{"formula": "amorphous silicon-boron-nitrogen (29 at.% Si, 35 at.% B and 36 at.% N, 2.561 g/cc)", "xc": "r2SCAN+rVV10", "remark": "a learned potential made the glass; this method failed its lab check; its conductivities tend to be low", "thermal conductivity at 300 K from Allen-Feldman theory [W m-1 K-1]": 1.11, "thermal diffusivity (300 K) [mm²/s]": 0.549}
{"formula": "a-Ti0.53Ta0.36Al0.11Ox", "xc": "r2SCAN+rVV10", "remark": "a learned potential made the glass; this method failed its lab check; its conductivities tend to be low", "thermal conductivity at 300 K from Allen-Feldman theory [W m-1 K-1]": 0.849, "thermal diffusivity (300 K) [mm²/s]": 0.358}